Calculations on Sn2SiGeO8 in Imm2 with MACE-MPA-0+D3(BJ) (machine-learned potential) yield a G_VRH of 91.50 GPa, a VRH-averaged elastic modulus E of 238.9 GPa, a frequency of the highest optical mode at Γ in the computed cell of 825.5 cm-1, a νH of 0.306, a speed of sound (longitudinal, polycrystalline) of 7.309 km s⁻¹ and a speed of sound (shear waves, polycrystal) of 3.867 km s⁻¹.